According to WC, trigonal MoS₄Se₂V₂ [P3m1] has a total magnetic moment per atom of 0.15 μ_B/atom.
At the r2SCAN level, hexagonal NbSi₂ [P6/mmm] shows a mass density of 5.673 g/cm³, a mean nearest-neighbour (NN) spacing of 2.561 angstrom, an a-axis lattice constant of 4.374 angstrom, a cell parameter along the c axis of 2.633 angstrom and a minimum Nb–neighbor distance d_min of 2.633 angstrom. As measured, NbSi2 (P6222) has a density of 5.69 g/cm³.
According to TM, rhombohedral Br₆Li₂Te [R3̄] (remark: doubtful) has an electron band mass of 1.18 m0.
At the rev-vdW-DF2 level, alpha-BeBr₂ shows a harmonic average of the effective mass of holes over crystal directions of 2.440 m0.
According to HSE06, orthorhombic ordered SnS₀.₅Te₀.₅ [Amm2] has a theoretical minimum direct energy gap of 0.752 eV.
At the LDA level, CaAg6Ge2 [P4/mmm] (+2% biaxial strain in the (001) plane, other dimensions held) shows a theoretical band-gap energy of 0.00 eV.
According to rev-vdW-DF2, tetragonal ordered CaIn₀.₈Al₀.₂ [P4/mmm] (on the lattice of Ca5Mg4Al) has an average DOS within approximately ±0.2 eV of the Fermi level of 0.480 states/eV per atom.
According to HSE06, Au6PNbS8 [P-4m2] (on the lattice of Ag6PNbS8) has a theoretical minimum direct energy gap of 1.298 eV.
According to r2SCAN, monoclinic Hf₂NbS₈Sn [P2/m] has an average DOS within approximately ±0.4 eV of the Fermi level of 0.264 states/eV per atom.
At the rev-vdW-DF2 level, orthorhombic MoSe₈Ta₃ [Imm2] (+1% uniaxial strain along [100]) shows a volume per atom of 21.9 Å³/atom.
According to r2SCAN, orthorhombic IrSbTe [Pmn2₁] has an a-axis lattice constant of 4.071 angstrom, a b lattice parameter of 5.319 angstrom, a cell parameter along the c axis of 6.436 angstrom, a mass density of 10.52 g/cm³ and a mean nearest-neighbour (NN) spacing of 2.637 angstrom. When IrSbTe (pyrite type, P213) is measured, the density is 11.2 g/cm³ (298 K, ordered, X-ray density).
According to r2SCAN+D3(BJ), rhombohedral Au₂Br₆Te [R3̄] has an elastic stiffness c33 of 26.10 GPa, an elastic stiffness c44 of 5.90 GPa and a VRH Poisson's ratio of 0.385.
According to LDA, hexagonal Se₈Ta₂WZr [P6̄m2] has an average DOS within approximately ±0.4 eV of the Fermi level of 0.458 states/eV per atom.
At the LDA level, monoclinic S₂Sc [P2₁/c] (remark: doubtful: it includes the strain energy of another functional's geometry) shows a formation enthalpy of -1.72 eV per atom.
According to PBEsol, monoclinic Ag₂In₅ [C2/m] has a volume per atom of 22.4 Å³/atom.
According to SevenNet-l3i5 (machine-learned potential), orthorhombic NiScTi [Pnma] (remark: doubtful: it relaxed to a cell whose proportions differ from the given one's by over 8%) has a formation enthalpy of -0.38 eV per atom.
At the PBEsol+DMFT level, tetragonal CoGa₄Sc₅ [P4/mmm] shows a maximum long-time d-shell magnetic moment in the paramagnetic phase of 0.479 μ_B, a highest instantaneous on-site magnetic moment of the d electrons of 1.498 μ_B and an effective mass enhancement of 1.315.
According to AM05, Ti3MnFe2 [P4/mmm] (remark: doubtful: it includes the strain energy of another functional's geometry) has a formation enthalpy of -0.42 eV per atom.
At the PBEsol+DMFT level, tetragonal Cu₃Ti₂ [P4/nmm] shows a maximum long-time d-shell magnetic moment in the paramagnetic phase of 0.363 μ_B, a highest instantaneous on-site magnetic moment of the d electrons of 1.696 μ_B and an effective mass enhancement of 1.388.
According to r2SCAN, hexagonal AsC₂GaMn₄ [P6̄m2] (remark: doubtful: two programs disagree under PBEsol) has a k at 589 nm of 3.071.
At the MACE-MPA-0 (machine-learned potential) level, cubic As₃B₄N [P4̄3m] shows a volume per atom of 12.1 Å³/atom.
At the HSE06 level, orthorhombic Cu₂SiTe₃ [Imm2] shows a formation enthalpy of -0.19 eV per atom.
At the r2SCAN level, monoclinic Hf₄In₅Pt₂ [P2/m] shows a formation enthalpy of -0.57 eV per atom.
According to r2SCAN, Mg6ZnAl [Cmmm] (P4/mmm order) has a volume per atom of 20.1 Å³/atom.